V3C (Pmmn) | PBEsol | electronic DOS in a window of about ±0.4 eV centered on the Fermi energy: 0.638 states/eV per atom
Ge2Ir2Nd(100) slab (P4/nmm), 4.2 Å film | PBEsol | magnetization M: 0.67 μB per atom
Cu2Ga7Sr3(100) slab (C2/m), 13.7 Å film | r²SCAN (remark: doubtful) | surface energy σ: 0.74 J m-2
BeHg2PbS4 (P-42m) | SCAN | atomic volume: 24.1 A^3/atom
ordered Sc0.6Ga0.4N(010) slab (Immm), 8.9 Å film | PBEsol | surface energy σ: 1.06 J m-2
Sr6MgAg (I4/mmm), (100) surface, 14.3 Å film | SOGGA | electronic DOS in a window of about ±0.2 eV centered on the Fermi energy: 1.186 states/eV per atom
Pt2Se6Sn (P-31m), freestanding sheet, 1 layer | optB88-vdW (remark: doubtful) | harmonic average of the effective mass of holes over crystal directions: 0.717 m_e
Y2SnC (P63/mmc), (10-10) surface, 6.2 Å film | PBEsol | vacuum work function: 3.46 eV
S10SnW4 (Cm), freestanding sheet, 1 layer | HSE06+D3(BJ) | electron affinity: 5.53 eV
CsSe2Tl (I4/mcm) | HSE06 | volumetric mass density: 5.826 g cm⁻³ | mean NN distance: 2.934 angstrom | a: 8.766 angstrom | c lattice constant: 7.348 angstrom | mean interatomic distance between cesium and its 10 nearest neighbouring atoms: 3.757 angstrom
Co2InU2 (P4/mbm) | HSE06 | electronic DOS in a window of about ±0.4 eV centered on the Fermi energy: 0.855 states/eV per atom
CoMoRu4(11-20) slab (P-6m2), 8.1 Å film | r²SCAN+rVV10 | magnetization M: 0.52 μB per atom